O vacancy near the interfaces of HfO2 over SiO2 on Si(001), 1.7 Å into the amorphous SiO2 from interface 3, the second interface of SiO2 with HfO2, at a site bonded to 2 Si, Fermi level at the VBM of Si, against O2 molecules | r2SCAN (remark: one site in one model; not converged with the cell's size; not checked against measurements) | formation energy of the defect with charge q = +2 6.54 eV